We ran GAM on Mg3Y3PdSi2 in P-62m and found that its density of states within about 0.2 eV of the Fermi level is 0.393 states/eV per atom.
When CoNiAgIr in Pmm2 is calculated with r²SCAN+rVV10, the net moment is 0.91 μB per atom.
When SrCa2Au in P4mm is calculated with PET-OMat-S (machine-learned potential), the shear modulus (Hill average) is 11.12 GPa, the Young's modulus (Hill average) is 28.42 GPa, the elastic constant C11 is 41.95 GPa, the elastic constant C12 is 9.33 GPa, the elastic constant C13 is 15.19 GPa and the elastic constant C33 is 29.73 GPa.
We ran BLYP on NaMoTl2F6 in Fm-3m (+2% isotropic strain within the (111) plane) and found that its largest spin moment on one atom is 2.476 μB.
When Nb4N5 in I4/m (under uniaxial strain of -0.75% in the [100] direction) is calculated with DFT (PBEsol) (remark: without LO-TO splitting), the top optical phonon is 684 cm⁻¹.
When Ti2Al in P6_3/mmc is calculated with DFT (r2SCAN), the lowest optical phonon at the zone centre (negative if imaginary) is 128.1 cm⁻¹.
We ran DD-RSH-CAM on GaAlN2 in R-3m and found that its calculated smallest direct gap is 4.872 eV.
We ran DFT (r2SCAN) on PtNO2F6 in Cmmm (at 6 GPa) and found that its net moment is 0.10 μB per atom.
We ran DFT-LDA on Ca2ZnNi2 in Immm (at the lattice parameters of Ca2MgNi2) and found that its density of states within about 0.2 eV of the Fermi level is 0.503 states/eV per atom.
We ran DFT (PBEsol) on LaSO in Cmce and found that its lowest optical phonon at the zone centre (negative if imaginary) is 59.47 cm⁻¹, its mean lattice thermal conductivity at 300 K is 5.281 W/(m K) and its mean lattice thermal conductivity at 300 K with a single isotope of each element is 5.291 W/(m K).
When ScPtPd2 in P4/mmm (at 15 GPa) is calculated with rev-vdW-DF2, the density of states within about 0.2 eV of the Fermi level is 0.720 states/eV per atom and the mean Fermi velocity is 3.713 10⁵ m/s.
We ran DFT (r2SCAN) on InTeS in Cmcm (at 4.5 GPa) and found that its volume is 24.6 Å³ per atom.